HSE06 hybrid DFT run on Mn₉Zn₃O₁₆ (space group #115) finished: largest sphere-integrated Mn moment magnitude = 4.04 μ_B
HSE06 hybrid DFT run on Ni₂HTeO₆ (space group #1) finished: largest sphere-integrated Ni moment magnitude = 1.70 μ_B
HSE06 hybrid DFT run on MnCa₃I₈ (space group #166) finished: largest sphere-integrated Mn moment magnitude = 4.66 μ_B
HSE06 hybrid DFT run on Ac2ZnMnO6 (space group C2/m) finished: largest sphere-integrated Mn moment magnitude = 2.63 μ_B